defect complex of an oxygen vacancy and an added hydrogen atom near the a-HfO2/a-In2O3 heterointerface, distance from interface 1 into the amorphous HfO2: 5.4 Å; HISS (remark: one site in one model; one charge is only metastable; the passivant doesn't stay bonded at the defect; includes a wider rearrangement of the stack; the same calculation in HSE06 missed its lab check); E_t − E_v (+3/+1), a-In2O3: 3.99 eV